DFT results

Within r²SCAN, an isolated Na solute atom in discandium carbide (P-3m1) is found to have an E_sol(Na) of 2.24 eV, a ΔH_sol(Na) at saturation of 2.24 eV, a lattice volume change per dissolved sodium atom of 5.4 Å3 and a binding energy of the sodium–vacancy complex of 0.53 eV.